Calculated properties

Compound  System  Theory  Remark  Result
Si(100)(2×1) with two F atoms per dimer (one on each Si)  etch step (*Si)SiF3 + HCl(g) → *SiH + SiClF3(g) (HCl breaking the last Si-Si back bond; once the site has reacted with 2 F2), cell area 1.18 nm²  HSE06-D3(BJ)//r²SCAN+rVV10  its k-points omit Γ, so the gap may be too wide  calculated gap between the highest occupied and lowest unoccupied levels of the thin slab before reaction, including surface states 2.08 eV; slab valence band maximum (VBM) including surface states, relative to vacuum, before reaction -7.27 eV; vacuum-referenced lowest unoccupied eigenvalue of the slab prior to the step -5.18 eV; calculated transition-state bandgap of the thin slab with surface states 2.02 eV
fluorine-covered α-cristobalite SiO2(101) at 4.9 F atoms/nm²  etch step (*O)SiF3 + HF(g) + H2O(g) → *OH + H2O(g) + SiF4(g) (HF breaking the last Si-O back bond, with H2O as the proton's relay; once the site has reacted with 2 HF), cell area 1.63 nm²  HSE06-D3(BJ)//r²SCAN+rVV10  -  calculated gap between the highest occupied and lowest unoccupied levels of the thin slab before reaction, including surface states 8.10 eV; slab valence band maximum (VBM) including surface states, relative to vacuum, before reaction -10.12 eV; vacuum-referenced lowest unoccupied eigenvalue of the slab prior to the step -2.02 eV; calculated E_LUMO − E_HOMO of the reacted thin slab (surface states counted, any gas product removed) 7.90 eV; highest occupied energy level of the slab relative to vacuum after the reaction step and removal of any gaseous product -9.81 eV; E_LUMO − E_vac of the slab (after the step, any gaseous product desorbed) -1.91 eV